Computed values

* BH2F(ads) → BH2(ads) + F(ads) on the W(110) surface: harmonic transition-state theory on rev-vdW-DF2 (remark: this method missed its lab check on barriers) log10 of the forward rate constant in s⁻¹ (200 °C) 7.5, log10 of the forward rate constant in s⁻¹ (300 °C) 8.4, log10 of the forward rate constant in s⁻¹ (400 °C) 9.1, log10 of the backward rate constant in s⁻¹ (300 °C, per site at unit coverages) 5.8, log10 of the reaction probability per collision from the gas (300 °C) 0.0
* Cu [Fm-3m], N-S pair (interstitial N and S on Cu's site), 108-site supercell, 2.74 Å apart, sharing no host neighbours, N beside 5 Cu: PBEsol on rescaled r²SCAN geometries (remark: not checked against measurements) binding energy (positive if they attract) -0.281 eV
* dissociation of adsorbed CH3N into CH2N* and H* on Si-terminated Mo5Si3(110): rev-vdW-DF2 (remark: this method missed its lab check) activation barrier from the adsorbed reactant 1.06 eV
* gas-phase oxidative addition Rh(acac)(cod) + NH3 → RhH(acac)(NH2)(cod), acac: acetylacetonate, cod: 1,5-cyclooctadiene: transition-state theory with Eckart tunneling on ωB97M-V//ωB97X-D3(BJ) (remark: this method missed its lab check on rates; may be far slower at low pressure) log10 of the reaction probability per collision (100 °C, high-pressure limit) -27.6, log10 of the reaction probability per collision (200 °C, high-pressure limit) -22.7, log10 of the reaction probability per collision (300 °C, high-pressure limit) -19.5, log10 of the reaction probability per collision (400 °C, high-pressure limit) -17.1
* YAl3N4 [Cm], Co on Y's site, an ordered alloy: HSE distance from the Co atom to its nearest neighbour, N (charge +3) 1.82 Å, displacement of the Co atom from the lattice site (charge +3) 0.45 Å, distance from the Co atom to its nearest neighbour, N (charge +1) 1.83 Å, displacement of the Co atom from the lattice site (charge +1) 0.04 Å, distance from the Co atom to its nearest neighbour, N (charge 0) 1.90 Å, displacement of the Co atom from the lattice site (charge 0) 0.03 Å
* the gas-phase dissociation IrS⁻ → Ir⁻ + S: ωB97M-V//ωB97X-D3(BJ) (remark: not checked against measurements) dissociation energy at 0 K 4.55 eV
* amorphous phase of In-Ga-Zn-O with 5:1:6 cation stoichiometry, Zn atom (bonded to 5 O; 2.70 Å from the defect) at interstitial H (charge -1; as a hydroxyl; nearest metals In at 2.5 Å, In at 2.6 Å, Zn at 2.6 Å, Zn at 2.7 Å and In at 2.9 Å): HSE06 on r²SCAN geometries (remark: such values missed their lab check; a learned potential made the glass; it may ionize in a larger cell; metals trap two of the electrons, and in HSE06 such forms are almost never as stable as charge +1; includes a lasting rearrangement of the glass) quadrupole coupling C_Q of ⁶⁷Zn -14.4 MHz
* amorphous phase of In-Ga-Zn-O with 1:1:4 cation stoichiometry, Zn atom (with a share of the trapped electrons; neighbours O at 1.91, 1.92, 1.97 and 2.17 Å; nearest metal Zn at 2.74 Å; 2.82 Å from the defect) at an O vacancy (charge 0; the missing O was bonded to 4 Zn; nearest metals Zn at 1.5 Å, Zn at 1.8 Å, Zn at 1.9 Å, Zn at 2.8 Å and Zn at 3.3 Å): LAK on r²SCAN geometries (remark: such values missed their lab check; a learned potential made the glass) quadrupole coupling C_Q of ⁶⁷Zn 31.5 MHz, field-gradient asymmetry η 0.71
* Ga2O3 (amorphous), Ga atom (neighbours O at 1.87, 1.90 and 1.90 Å; H at 1.72 Å; nearest metal Ga at 2.89 Å; 1.57 Å from the defect) at an O vacancy holding one H (charge 0; as H on metal; the missing O was bonded to 3 Ga; nearest metals Ga at 1.6 Å, Ga at 2.0 Å, Ga at 2.1 Å, Ga at 3.3 Å and Ga at 3.4 Å): LAK on r²SCAN geometries (remark: not checked against measurements; a learned potential made the glass; the isotropic part lacks core polarization; this form is never the stable one in HSE06) isotropic ⁶⁹Ga hyperfine coupling 548 MHz, principal ⁶⁹Ga hyperfine value (smallest in size) 517 MHz, principal ⁶⁹Ga hyperfine value (middle in size) 519 MHz, principal ⁶⁹Ga hyperfine value (largest in size) 610 MHz
* surface reaction CHNH* → CH* + NH* on the Si termination of TiSi(210) indexed with b < c < a: harmonic transition-state theory on optB88-vdW//rev-vdW-DF2 (remark: the same calculation in rev-vdW-DF2 missed its lab check on barriers) log10 of the forward rate constant in s⁻¹ (200 °C) 4.5, log10 of the forward rate constant in s⁻¹ (300 °C) 6.1, log10 of the forward rate constant in s⁻¹ (400 °C) 7.2, log10 of the backward rate constant in s⁻¹ (300 °C, per site at unit coverages) -2.8
* thermal ALD Mo on Mo(110), pulse sequence Mo(C6H6)(CO)3 → CH3CH2I → H2, doses: 10 Pa for 2 s then 100 Pa for 10 s then 100 Pa for 10 s, with 5 s purges: a mean-field microkinetic model on r²SCAN+rVV10//rev-vdW-DF2 (worse than guessing on published processes) (remark: this model missed its lab check; the model has no sink for the precursor's carbon, so any that stays limits growth; no growth of Mo, with solid MoC favoured; that may be false, as this functional puts deposition too far uphill; the precursor alone deposits more if its residues can form a compound) net Mo growth per cycle (300 °C) 0.028 atoms/nm², net Mo growth per cycle (400 °C) 0.042 atoms/nm²
* the reaction Mo(NH)(OH)* → Mo(NH)* + OH* on Mo/N-terminated β-Mo2N(001): optB88-vdW//rev-vdW-DF2 (remark: this method puts whole depositions too far uphill; the program warned about an electronic state) reaction energy (each species adsorbed separately) 1.34 eV
* InGaZnO4 (indium gallium zinc oxide) [#10], nearest-neighbor Al_Ga–Mg_Zn pair, Ga and Zn ordered in rows, charge 0, atom: O with 1 Al at 1.80 Å, 1 Mg at 1.97 Å, 1 Zn at 1.98 Å and 1 Ga at 2.19 Å, 1.8 Å from the defect: r²SCAN ΔSCF (remark: such values missed their lab check) core-level O 1s binding-energy shift (relative to the same site in the perfect crystal) -0.16 eV, core-level O 1s binding-energy shift (relative to the mean over O's sites in the perfect crystal) -0.09 eV, initial-state part of the O 1s shift (relative to the same site in the perfect crystal) -0.55 eV, final-state (screening) part of the O 1s shift (relative to the same site in the perfect crystal) 0.39 eV
* LaRhGe3 [#107], relaxed using the r2SCAN functional: r²SCAN+SOC + Boltzmann transport with a constant mean free path (remark: the same calculation in r2SCAN missed its lab check) apparent carrier density from the size of the mean Hall coefficient at 295 K 3.45 ×10²² cm⁻³, Hall mobility at 295 K per nm of mean free path 0.912 cm²/(V s)
* CH3N(C)CH2CH2N(CH)CH3* → CH3N(C)CH2CH2NCH3* + CH* on Al/Ni-terminated NiAl(110): harmonic transition-state theory on RPBE//rev-vdW-DF2 log10 of the forward rate constant in s⁻¹ (200 °C) 7.4, log10 of the forward rate constant in s⁻¹ (300 °C) 8.4, log10 of the forward rate constant in s⁻¹ (400 °C) 9.2, log10 of the backward rate constant in s⁻¹ (300 °C, per site at unit coverages) 6.8
* 4H-SiC [P63mc], Sc on Si's site, on the quasi-cubic site of Si, net spin 1 μB at charge 0 and 0 μB at charge -1: HSE mass-weighted displacement ΔQ between the charge states (0/-1) 1.08 amu^½ Å, largest displacement of an atom between the charge states (0/-1) 0.14 Å
* amorphous In-Ga-Zn oxide (In:Ga:Zn = 1:3:2), In atom (with a share of the trapped electrons; neighbours O at 2.13, 2.17 and 2.17 Å; nearest metal Ga at 2.63 Å; 3.52 Å from the defect) at interstitial H (charge -1; as a hydroxyl; nearest metals Zn at 2.6 Å, Ga at 2.6 Å, Ga at 2.7 Å, In at 3.3 Å and In at 3.3 Å): HSE06 ΔSCF on r²SCAN geometries (remark: not checked against measurements; a learned potential made the glass; metals trap two of the electrons, and in HSE06 such forms are almost never as stable as charge +1; without the cell's charged background, about 0.2 eV higher per unit of positive charge) core-level In 3d binding-energy shift (relative to its element's mean in the defect-free film) -0.54 eV
* the aqueous cleavage of the Si-O bond of Si(CH3)3-OSiH3 (a cluster model of a low-k organosilicate) by water, 3 further explicit waters, in pure water, direct path with no adduct: r²SCAN-D4/SMD//B3LYP-D4 (remark: this method missed its lab check) Gibbs energy barrier at 25 °C (largest rise from the reactants or any minimum reached first) 139.8 kJ/mol, log10 of the Eyring rate per bond in s⁻¹ (25 °C, in pure water) -11.7
* reaction chain-C6* → 2 CCC* on Si-terminated MnP-type RhSi(011) (axes b < a < c), chain-C6: a chain of bare carbon atoms: harmonic transition-state theory on r²SCAN+rVV10//rev-vdW-DF2 (remark: the same calculation in rev-vdW-DF2 missed its lab check on barriers) log10 of the forward rate constant in s⁻¹ (200 °C) -2.7, log10 of the forward rate constant in s⁻¹ (300 °C) 0.0, log10 of the forward rate constant in s⁻¹ (400 °C) 1.9, log10 of the backward rate constant in s⁻¹ (300 °C, per site at unit coverages) 8.9
* GeAsSe [#52], F_Se: HSE (remark: this method missed its lab check) highest stable charge 1 e, lowest stable charge -1 e
* amorphous SiO2 with 4.1 OH per nm², carrying the product of Ru(chd)(CO)3 → Ru(chd)(CO)2* + CO, H2 adsorbed, 1.45 nm² cell: optB88-vdW//r²SCAN+rVV10 (remark: not checked against measurements; one patch of a glass that a learned potential made; the precursor's own reaction is doubtful; the slab has a lower form) molecular adsorption energy (negative if bound) -0.04 eV
* zincite (zinc monoxide), Ge_Zn: r²SCAN with HSE06 band edges + a hydrogenic model with r²SCAN's band mass (remark: the host's gap may be too narrow) transition level above valence band (+2/+1) 2.41 eV, transition level below conduction band (+2/+1) 0.13 eV, transition level above valence band (+1/0) 2.51 eV, transition level below conduction band (+1/0) 0.03 eV
* beta-trisilicon tetranitride, Fe_i, overall spin moment 2 μB when the defect charge is 0, 3 μB when it is -1, metastable arrangement when it is 0: r²SCAN (remark: a lower electronic state was found; such values missed their lab check) relaxation energy (charge 0, from the geometry of charge -1) 0.90 eV, Huang Rhys factor (charge 0, from the geometry of charge -1) 26, effective phonon energy (charge 0, along the 0/-1 configuration coordinate) 29 meV, relaxation energy (charge -1, from the geometry of charge 0) 0.79 eV, Huang Rhys factor (charge -1, from the geometry of charge 0) 22, effective phonon energy (charge -1, along the 0/-1 configuration coordinate) 28 meV
* gas-phase dissociative electron attachment e⁻ + Ir(MeCp)(CO)2 → Ir(CO)2⁻ + MeCp: r²SCAN-D4//ωB97X-D3(BJ) (remark: not checked against measurements) thermochemical threshold energy at 0 K 1.78 eV
* thermal ALD of Al3Sc on Al/Sc-terminated Al3Sc(111) from ScBr3, then Al(CH3)2Cl, then H2, doses: 10 Pa for 2 s then 100 Pa for 10 s then 100 Pa for 10 s, with 5 s purges: a mean-field microkinetic model on optB88-vdW//rev-vdW-DF2 (worse than guessing on published processes) (remark: this model missed its lab check; saturation is unsure, as dense layers rebuild the surface; no growth of Al3Sc, with solid C favoured; that may be false, as this functional puts deposition too far uphill; not yet steady) net Al growth per cycle (200 °C) 0.00 atoms/nm², net Sc growth per cycle (200 °C) 0.00 atoms/nm²
* gaseous SbO(OH), name: hydroxooxoantimony: ωB97M-V//ωB97X-D3(BJ) ground-state spin multiplicity 1
* SiCl2(ads) on Rh(211): optB88-vdW//rev-vdW-DF2 (remark: the same calculation in rev-vdW-DF2 missed its lab check; some starts fell apart, so it may be short-lived) adsorption energy (negative if bound) -3.71 eV, formation energy (against HCl(g), SiH4(g) and H2(g)) -3.96 eV
* otherwise H-saturated Ge(110), reaction SnH3* → SnH* + H2(g) (elimination from an adsorbed fragment; the group's H leaves with one of its own H atoms) at two bonded surface atoms (Ge-SnH3 and Ge-H), slab model with a 1.36 nm² lateral cell: transition-state theory on r²SCAN+rVV10 (remark: not checked against measurements; a higher saddle may lie on the way; the surface rearranged as it relaxed) log10 of the rate constant of crossing the barrier in s⁻¹ (300 °C) 0.8, log10 of the rate constant of crossing the barrier in s⁻¹ (400 °C) 2.6, log10 of the rate constant of crossing the barrier in s⁻¹ (500 °C) 4.0
* gas-phase H2O⁺ formation via e⁻ + CoCl2(OH2) → CoCl2 + H2O⁺ + 2e⁻: ωB97M-V//ωB97X-D3(BJ) (remark: not checked against measurements) thermochemical threshold energy at 0 K 13.17 eV
* perovskite cell of 8 CaTiO3 units with co-substitution of 6 Ca by Y and 6 Ti by Al, 1 SQS cell, unstressed, sp. gr. Pm, apc ≤ bpc ≤ cpc: PBEsol on r²SCAN+rVV10 geometries (remark: not checked against measurements) mean Born effective charge of Ca along a 2.41 e, mean Born effective charge of Ca along b 2.56 e, mean Born effective charge of Ca along c 2.76 e, mean Born effective charge of Y along a 3.80 e, mean Born effective charge of Y along b 3.97 e, mean Born effective charge of Y along c 3.81 e
* AlMe3 adsorbed on fluorinated rutile TiO2(110), with 5.2 terminal F and 5.2 bridging F per nm², coverage 0.87 per nm², intact: r²SCAN+rVV10 (remark: not checked against measurements; the gap nearly closes, so it's sensitive to the cell and method; depends on the slab's thickness; counts from the monomer, though the vapour can be largely dimers; the surface is metastable, as it has a lower form; at best metastable, as a reacted form is lower in r2SCAN+rVV10) adsorption energy (negative if bound) -0.40 eV
* gas-phase ion-pair formation e⁻ + SnH2(NMe3) → SnH(NMe3)⁺ + H⁻ + e⁻: B2GP-PLYP-D3(BJ)//ωB97X-D3(BJ) (remark: not checked against measurements) thermochemical threshold energy at 0 K 7.94 eV